Computed values

An O atom (bonded to 2 In and 1 Ga; to 3 In and 1 Ga without the defect; 3.84 Å from the defect) at an O vacancy (charge +2; the missing O was bonded to 1 In and 3 Zn; nearest metals Zn at 1.9 Å, Zn at 2.1 Å, In at 2.6 Å, Zn at 2.9 Å and Ga at 3.3 Å) in a-InGaZnO₄ obtained at a quenching rate of 270 K ps⁻¹ was studied in HSE06 on r²SCAN geometries (remark: such values missed their lab check; a learned potential made the glass; includes a lasting rearrangement of the glass), where its quadrupole coupling C_Q of ¹⁷O equals 5.39 MHz.
Within transition-state theory on optB88-vdW//r²SCAN+rVV10, the reaction Mo(NtBu)2(NMe2)* + H2 → MoH(NtBu)2* + HNMe2 on amorphous Si3N4 with 4.3 NH2 and 4.3 NH per nm², carrying the product of N-H* + Mo(NtBu)2(NMe2)2 → N-Mo(NtBu)2(NMe2)* + HNMe2 (surface cell area 2.33 nm², p = 10 Pa) (remark: not checked against measurements; its edge-sharing tetrahedra may be unusually reactive; one patch of a glass that a learned potential made; the reference surface relaxed to a lower form; the slab has a lower form) is found to have a log10 of the reverse rate constant in s⁻¹ (250 °C) of 5.6 and a log10 of the reaction probability per collision (250 °C) of -16.5.
Within ωB97M-V/C-PCM//B3LYP-D4, the HF-induced Ge-Ge cleavage of the SiGe model cluster GeH(GeH₃)(SiH₃)-GeH₃ in water (microsolvated by 3 additional H2O, c(etchant) = 1 mol/L, direct path without an adduct) (remark: this method missed its lab check; the change with temperature is unreliable; ωB97M-V's barriers for Ge and SiGe are far above those from measured etch rates) is found to have a log10 of the Eyring rate per bond in s⁻¹ (80 °C, 1 mol/L of etchant) of -14.8.
Within r²SCAN+rVV10, a 180° domain wall of (010) orientation in HfO₂ in its polar orthorhombic Pca2_1 structure (wall model: tetragonal pattern reversed, polar layers in register (local Pbca symmetry), ε_biaxial = +2% across the polar axis) (remark: not checked against measurements) is found to have a wall energy of 9.4 mJ/m², a barrier for the whole wall to move one step (with oxygen staying in its cation tetrahedron) of 692.4 mJ/m², a field that removes the barrier for the whole wall to move at 0 K (with oxygen staying in its cation tetrahedron) of 43 MV/cm, a change in polarization across the wall (with oxygen staying in its cation tetrahedron) of 93.4 μC/cm² and an expansion across the wall of -4 pm.